Within PBE+D3(BJ), PtZrS$_{2}$Se$_{2}$ [Pm, no. 6] (remark: without LO-TO splitting) is found to have a maximum zone-center phonon frequency (no LO-TO splitting) of 337 cm^-1.
NbNa$_{2}$NO$_{6}$ [R32, no. 155] was studied in MACE-MPA-0+D3(BJ) (machine-learned potential) (remark: without LO-TO splitting), where its maximum zone-center phonon frequency (no LO-TO splitting) equals 1257 cm^-1.